Calculated properties

A surface Ir atom (bonded to O and 9 Ir, and to Sn of the adsorbate; 1.1 Å below the adsorbate-free surface's top heavy atom) beside intact adsorbed SnCl4 on Ir(111) slab with a p(2×2) array of O adatoms in threefold fcc positions (¼ monolayer) (θ = 0.98 nm⁻²) was studied in r2SCAN ΔSCF on r2SCAN+rVV10 geometries (remark: its lab check passed, but had no case like this; at best metastable, as a reacted form is lower), where its Ir 4f7/2 core-level binding energy relative to E$_{F}$ (calibrated against one experimental peak) equals 60.82 eV, its Ir 4f7/2 core-level shift with respect to the substrate line equals 0.01 eV, its Ir 4f7/2 core-level shift excluding final-state screening, relative to the same line of the substrate equals -0.16 eV and its relaxation contribution to the Ir 4f7/2 chemical shift with respect to the substrate peak equals 0.17 eV.